{"formula": "Mg2GaAl", "sg": "P4/mmm, #123", "xc": "r²SCAN", "elastic constant (C11) [GPa]": 105, "elastic constant (C12) [GPa]": 24.5, "elastic constant (C13) [GPa]": 37.1, "elastic constant (C33) [GPa]": 110, "elastic constant (C44) [GPa]": 31.3, "elastic constant (C66) [GPa]": 33.5}
{"formula": "Sr3AlAs3", "sg": "Cmce, #64", "xc": "r²SCAN+rVV10", "mean electron mass [m_e]": 0.59}
{"formula": "V6Mo2Mn", "sg": "C2/m, #12", "xc": "r²SCAN", "quadrupole coupling size (Mn) [MHz]": 4.68, "highest NQR line (Mn) [MHz]": 1.40}
{"formula": "GaSnMoO6", "sg": "P4_2nm, #102", "xc": "r²SCAN+U", "electron mass (in the ab plane) [m_e]": 1.6, "electron mass (along c) [m_e]": 15}
{"formula": "Rb3TmNb2O8", "sg": "P-3m1", "xc": "r²SCAN", "nearest neighbours (Nb–O) [Å]": 1.79, "nearest neighbours (Tm–O) [Å]": 2.23, "nearest neighbours (Rb–O) [Å]": 2.66}
{"formula": "Y2Zr2O5S2", "sg": "I4/mmm, #139", "xc": "r²SCAN", "bulk over shear modulus": 2.59, "longitudinal sound speed [km/s]": 6.77, "transverse sound speed [km/s]": 3.42, "mean sound speed [km/s]": 3.83, "Debye temperature [K]": 447, "minimum lattice thermal conductivity [W/(m K)]": 1.2}
{"formula": "C7H5KO5S", "sg": "P-1, #2", "xc": "r²SCAN+rVV10", "energy of formation [eV/atom]": -0.69}
{"formula": "Mn3NiPd4", "sg": "Fmmm", "xc": "r²SCAN", "remark": "metallic, and in good metals electrons carry most of the heat", "bulk over shear modulus": 2.28, "longitudinal sound speed [km/s]": 5.01, "transverse sound speed [km/s]": 2.63, "mean sound speed [km/s]": 2.94, "Debye temperature [K]": 361, "minimum lattice thermal conductivity [W/(m K)]": 0.97}
{"formula": "Nb4C2SbP", "sg": "P-6m2, #187", "xc": "r²SCAN", "nearest neighbours (Nb–C) [Å]": 2.20, "nearest neighbours (Nb–P) [Å]": 2.58, "nearest neighbours (Nb–Sb) [Å]": 2.91}
{"formula": "CaAcCr2O8", "sg": "I-4m2, #119", "xc": "r²SCAN+U", "energy of formation [eV/atom]": -2.60}
{"formula": "Ag4SbTe2", "sg": "C2", "xc": "r²SCAN+rVV10", "electrons per atom (filled shells, Te 5s)": 1.9, "band centre from the Fermi level (filled shells, Te 5s) [eV]": -11.50, "electrons per atom (filled shells, Te 5p)": 4.6, "band centre from the Fermi level (filled shells, Te 5p) [eV]": -3.01}
{"formula": "Li4PrEr3Te8", "sg": "R-3m", "xc": "HSE", "remark": "4f levels left out", "calculated band gap with spin-orbit coupling [eV]": 1.22}
{"formula": "LiAc4Ti3O12", "sg": "P-1, #2", "xc": "r²SCAN+U", "volume [Å³/atom]": 12.8}
{"formula": "Ir2TiGa", "sg": "I4/mmm, #139", "xc": "r²SCAN", "energy of formation [eV/atom]": -0.87}
{"formula": "Mg2Pd9Ag", "sg": "P4/mmm, #123", "xc": "r²SCAN", "shear modulus [GPa]": 43.7, "Young's modulus [GPa]": 119, "Poisson ratio": 0.37, "density [g/cm³]": 10.1, "hydrostatic bulk modulus [GPa]": 149, "universal anisotropy index": 1.5}
{"formula": "HT-YbPdSb", "xc": "r²SCAN", "bulk modulus [GPa]": 87}
{"formula": "Au8SnSb6", "sg": "P-1, #2", "xc": "r²SCAN", "resistivity times mean free path along worst axis [×10⁻¹⁶ Ω m²]": 33.0}
{"formula": "Mg2VPt3Sb3", "sg": "Cc", "xc": "r²SCAN", "nearest neighbours (V–Pt) [Å]": 2.53, "nearest neighbours (Pt–Sb) [Å]": 2.66, "nearest neighbours (Mg–Pt) [Å]": 2.73}
{"formula": "Sr2ScZn3Sn4", "sg": "P-4m2, #115", "xc": "r²SCAN", "interband ε2 (0.5 eV)": 26, "interband ε2 (0.75 eV)": 17, "interband ε2 (1 eV)": 11, "interband ε2 (1.25 eV)": 14, "interband ε2 (1.5 eV)": 22, "interband ε2 (2 eV)": 20}
{"formula": "Sr2Mg6Au3", "sg": "P-62m, #189", "xc": "r²SCAN", "nearest neighbours (Mg–Au) [Å]": 2.67, "nearest neighbours (Sr–Au) [Å]": 3.46}
{"formula": "Ta2Ni2Ir", "sg": "P4/mbm, #127", "xc": "r²SCAN", "remark": "metallic, and in good metals electrons carry most of the heat", "bulk over shear modulus": 2.03, "longitudinal sound speed [km/s]": 5.33, "transverse sound speed [km/s]": 2.90, "mean sound speed [km/s]": 3.24, "Debye temperature [K]": 400, "minimum lattice thermal conductivity [W/(m K)]": 1.1}
{"formula": "ZnAlMoO4", "sg": "Cmcm, #63", "xc": "r²SCAN+U", "largest spin moment within a sphere [μB]": 1.75, "best other order less best altermagnet [meV per magnetic atom]": -0.5}
{"formula": "Sc2Rh2Zn", "sg": "C2/c, #15", "xc": "r²SCAN", "absorption of a small sphere in water (400 to 700 nm) [μm²/μm³]": 12, "absorption of a small sphere in water (700 to 1350 nm) [μm²/μm³]": 5.6}
{"formula": "Y5Pt2In", "sg": "I4/mcm, #140", "xc": "r²SCAN", "mean Bader basin volume (Y) [Å³]": 18.8, "mean Bader basin volume (Pt) [Å³]": 34.0, "mean Bader basin volume (In) [Å³]": 45.3}
{"formula": "K2Zn(SO4)2·6H2O Tutton salt", "xc": "r²SCAN", "elastic constant (C44) [GPa]": 10.4, "elastic constant (C55) [GPa]": 16.6, "elastic constant (C66) [GPa]": 9.6, "elastic constant (C15) [GPa]": -5.4, "elastic constant (C25) [GPa]": 0.7, "elastic constant (C35) [GPa]": -1.3}
{"formula": "Mg3Pd2Zn", "sg": "P4/mmm, #123", "xc": "r²SCAN", "permittivity at 633 nm (ε1)": -14, "permittivity at 633 nm (ε2)": 12}
{"formula": "PdInTaO6", "sg": "P42nm", "xc": "r²SCAN with spin–orbit coupling", "valence spin splitting [meV]": 0.00, "valence spin splitting coefficient α [eV Å]": 0.06, "conduction spin splitting [meV]": 0.00, "conduction spin splitting coefficient α [eV Å]": 0.06}
{"formula": "Ca2Ir3Al9", "sg": "Cmcm", "xc": "r²SCAN", "reflectance (450 nm) [%]": 45, "reflectance (550 nm) [%]": 33, "reflectance (633 nm) [%]": 37, "reflectance (650 nm) [%]": 41}
{"formula": "BaCaMg2Pd", "sg": "P4/mmm, #123", "xc": "r²SCAN", "absorption of a small sphere in water (400 to 700 nm) [μm²/μm³]": 27, "absorption of a small sphere in water (700 to 1350 nm) [μm²/μm³]": 10}
{"formula": "PtZn4", "sg": "I4/m", "xc": "r²SCAN", "permittivity at 633 nm (ε1)": -13, "permittivity at 633 nm (ε2)": 19}
{"formula": "C14H16CdCl4N2", "sg": "P2_1/c, #14", "xc": "r²SCAN with spin–orbit coupling", "valence spin splitting [meV]": 0.00, "valence spin splitting coefficient α [eV Å]": 0.00, "conduction spin splitting [meV]": 0.00, "conduction spin splitting coefficient α [eV Å]": 0.00}
{"formula": "Na2ThF6", "sg": "P321, #150", "xc": "r²SCAN shifted to the HSE06 gap", "onset of direct absorption at 1 per μm [eV]": 9.23, "calculated onset above band gap [eV]": 0.16, "onset of direct absorption at 10 per μm [eV]": 9.28, "direct absorption at 589 nm [per μm]": 0.00, "efficiency of an ideal solar cell 0.5 μm thick by direct absorption [%]": 0.0}